Calculations on ordered RhAsTe₀.₇₅Se₀.₂₅ in R3 with PET-OMAD-S (machine-learned potential) yield a K0 of 127 GPa.

With PET-MAD-S 1.6 (machine-learned potential), we obtain for the tantalum tungsten molybdenum silicide TaWMoSi₆ in I4mm a K0 of 184 GPa.

With PET-OMAD-S (machine-learned potential), we obtain for the zirconium tantalum carbide ZrTa₄C₅ in I4/mmm a K0 of 287 GPa.

Calculations on Sc4Ge3 in I-43d with PET-OMAD-S (machine-learned potential) yield a K0 of 81 GPa.

Calculations on intermetallic W₂ReMoSn₂ in Cmcm with SevenNet-l3i5 (machine-learned potential) yield a K0 of 136 GPa.

Calculations on Hf₄Te₃SeH₄I₄ in R3m with rVV10 yield a K0 of 38 GPa.

With PET-MAD-S 1.6 (machine-learned potential), we obtain for intermetallic PtAuAgZn in P4mm a K0 of 125 GPa.

With DFT-r2SCAN, we obtain for the scandium iridium boride Sc₂Ir₆B in Fm3̄m a K0 of 269 GPa.

With DFT-HSE06, we obtain for ordered MgGeP₀.₅Sb₀.₅As in C2 a K0 of 59 GPa.

With DFT-PBEsol, we obtain for Ir3CoSi2 in Pmc21 a K0 of 284 GPa.

With PET-MAD-S 1.6 (machine-learned potential), we obtain for intermetallic SrMgAgZn in R3m a K0 of 36 GPa.

With DFT-PBEsol, we obtain for intermetallic HfPtZn in P6̄2m a K0 of 170 GPa.